Calculated properties

Sc5Co4Ag (No. 123)
functional: DFT-r2SCAN
states at the Fermi level per eV per atom of its element (Sc 3d): 0.34
states at the Fermi level per eV per atom of its element (Co 3d): 0.13
states at the Fermi level per eV per atom of its element (Ag 4d): 0.037

Tl2AgPbBr6 (No. 14)
functional: r2SCAN+rVV10
states at the Fermi level per eV per atom of its element (Tl 6s): 0.033
states at the Fermi level per eV per atom of its element (Tl 6p): 0.008
states at the Fermi level per eV per atom of its element (Ag 4d): 0.33
states at the Fermi level per eV per atom of its element (Pb 6s): 0.30
states at the Fermi level per eV per atom of its element (Pb 6p): 0.031
states at the Fermi level per eV per atom of its element (Br 4p): 0.27